DFT results

## Si (Fd-3m), recoiling Si atom, bonded to 4 Si, 144-atom cell at 0 K, kicked along [0.72 1 0.27], 24° from pointing at a bonded neighbour, on a line that passes 1.0 Å from the Si atom 2.1 Å ahead, one trajectory after a recoil of 20.6 eV
r2SCAN molecular dynamics results
remark: from the last frame, without relaxing
number of vacant Si sites left: 1
number of atoms left out of place (interstitial, shifted or on another element's site): 1
number of atoms that took a like atom's site: 0.00
final distance of the struck atom from its site: 0.9 Å